Computed values

*Mo(CH2CHCHCH2) + *O → *Mo(CH2CHCCH2) + *OH on Mo(110) / harmonic transition-state theory on optB88-vdW//rev-vdW-DF2 (remark: the same calculation in rev-vdW-DF2 missed its lab check on barriers; a bond is so stretched that an adsorbate may be little more than its pieces) / log10(k_rev/s⁻¹) at 300 °C, per site at unit coverages 6.4
reaction hfac* + HI* → Hhfac* + I* on Ru(0001), Hhfac: hexafluoroacetylacetone (enol), hfac: hexafluoroacetylacetonate / harmonic transition-state theory on rev-vdW-DF2 (remark: this method missed its lab check on barriers) / log10(k_rev/s⁻¹) at 300 °C, per site at unit coverages -1.6